Computed values

PbMgCd₂F₈ (P2/m, monoclinic) / r2SCAN / energy of formation -2.78 eV per atom